First-principles data

Crystal & Symmetry & System & Functional & Remark & Result \\
\hline
near-interfacial V_Si center in a SiO2-on-Si(110) stack & - & 8.6 Å deep on the Si side of interface 1, 4 Si bonds at the site & HSE & one site in one model & spin-only total magnetic moment of the supercell, charge state +1 1 μB; d(Si–Si), shortest across the vacancy in the +1 charge state 3.05 Å; Hirshfeld spin population of the most spin-polarized atom, Si, charge state +1 0.44 μB \\
AlSb & - & Zn_i defect & r2SCAN+rVV10 with HSE06 band edges & a charge may not be stable; a lower state may be missing & highest thermodynamically stable charge state 2 e \\
α-Al2O3 & R-3c, no. 167 & P_Al defect, charge -4, atom: Al with 3 O at 1.79 to 1.80 Å and 1 P at 2.23 Å, 2.2 Å from the defect & r2SCAN ΔSCF & such values missed their lab check, which had only other elements & change in aluminum 2p binding energy from its perfect-crystal value -2.43 eV; Al 2p initial-state CLS vs. defect-free bulk -2.06 eV; final-state contribution to the Al 2p core-level shift relative to the perfect crystal -0.37 eV \\
polar orthorhombic (Pca21) Hf0.5Zr0.5O2 with Sc on 6.25% of the cation sites and compensating vacancies on 1.56% of the O sites & - & (111) film at +1% biaxial strain, one quasi-random Hf15Zr15Sc2O63 cell, uniform polarization reversal through the tetragonal structure & r²SCAN & not checked against measurements & ferroelectric switching barrier 44.8 meV per formula unit; energy offset of the reversed-polarization state from the starting state, without dopant migration 6.9 meV per formula unit; half of the polarisation reversal 2P_s along the c-axis 46.0 μC cm⁻² \\